Calculated properties

[DFT (LDA)] Au3InZr4 (P4/mmm, No. 123): density of states within about 0.2 eV of the Fermi level = 0.937 states/eV per atom
[r2SCAN+rVV10] HfTi2NbN4 (Pmm2): density of states within about 0.2 eV of the Fermi level = 0.430 states/eV per atom
[DFT (r2SCAN)] ScAgCuMg (F-43m): density of states within about 0.2 eV of the Fermi level = 0.612 states/eV per atom, mean Fermi velocity = 5.615 10⁵ m/s
[r2SCAN+rVV10] Fe2SiV (Fm-3m, No. 225), at 7.5 GPa: density of states within about 0.2 eV of the Fermi level = 0.788 states/eV per atom, mean Fermi velocity = 1.678 10⁵ m/s, spin polarisation near the Fermi level = 88.47 %, largest spin moment on one atom = 0.628 μB
[hybrid DFT (HSE06)] CGe4Sn3 (P3m1, No. 156), +1% [0001] uniaxial strain (remark: doubtful): density of states within about 0.2 eV of the Fermi level = 0.091 states/eV per atom
[r2SCAN+SOC] Hf2NbC3 (P-3m1), -0.8% uniaxial strain along [0001]: density of states within about 0.2 eV of the Fermi level = 0.248 states/eV per atom, energy relative to the unstrained cell = 1.108 meV/atom, uniaxial stress, positive in tension = -3.831 GPa
[SCAN] Si3CSn2 (Imm2): density of states within about 0.2 eV of the Fermi level = 0.120 states/eV per atom
[DFT (r2SCAN)] La3AlS (Pm-3m): density of states within about 0.2 eV of the Fermi level = 0.570 states/eV per atom
[r2SCAN+D3(BJ)-ATM] Ag2CuW (Pmmm, No. 47): density of states within about 0.2 eV of the Fermi level = 0.521 states/eV per atom, mean Fermi velocity = 4.573 10⁵ m/s
[DFT (r2SCAN)] GePRu2Y (I4mm, No. 107): density of states within about 0.2 eV of the Fermi level = 0.329 states/eV per atom, Drude plasma energy (mean over directions) = 4.672 eV, Drude plasma energy (in the basal plane) = 3.927 eV, Drude plasma energy (along c) = 5.887 eV, resistivity times mean free path, ρλ (mean over directions) = 15.00 10⁻¹⁶ Ω m², resistivity times mean free path, ρλ (in the basal plane) = 20.83 10⁻¹⁶ Ω m²
[PBEsol+SOC] Mo2CSi (P63/mmc), on the lattice of Ti2CSi: density of states within about 0.2 eV of the Fermi level = 0.640 states/eV per atom
[DFT (LDA)] BiGa3S2Te4 (R3m, No. 160): density of states within about 0.2 eV of the Fermi level = 0.316 states/eV per atom